{"formula": "tetragonal Cu2BaP2", "sg": "I4/mmm", "case": "(100) biaxial strain, ε = +3.6%", "xc": "r2SCAN", "density of electronic states g(E) within roughly 0.2 eV on either side of the Fermi level [states/eV per atom]": 0.521, "average in-plane normal stress (+ tensile, − compressive) [GPa]": 4.911}
{"formula": "1T-TiTe2", "sg": "P-3m1", "case": "-3% biaxial strain in the (11-20) plane", "xc": "optB88-vdW", "density of electronic states g(E) within roughly 0.2 eV on either side of the Fermi level [states/eV per atom]": 0.489, "Fermi-surface average of vF [10⁵ m/s]": 3.780, "strain energy Es [meV atom⁻¹]": 12.01, "average in-plane normal stress (+ tensile, − compressive) [GPa]": -2.419}
{"formula": "tetragonal Ga2Os2LaC", "sg": "P4/mmm", "xc": "OFR2", "density of electronic states g(E) within roughly 0.2 eV on either side of the Fermi level [states/eV per atom]": 0.518}
{"formula": "Co5Ga4Al", "sg": "P4/mmm", "case": "+1.5% uniaxial strain along [110], other dimensions held", "xc": "LDA", "remark": "doubtful: the average over energy may be far from the value at the Fermi level itself, and can even change the other way", "density of electronic states g(E) within roughly 0.2 eV on either side of the Fermi level [states/eV per atom]": 0.647}